Simulation summary

Q: What does DFT-r2SCAN give for an In atom (bonded to 5 O at 2.09 to 2.21 Å) in low-density a-InGaZnO4 model with ρ = 5.53 g·cm⁻³ (defect-free, quenched sample 7) (remark: such values missed their lab check, which had only other elements; a learned potential made the glass)?
A: The ¹¹⁵In quadrupolar coupling constant C_Q is -127 MHz and the electric field gradient asymmetry parameter is 0.87.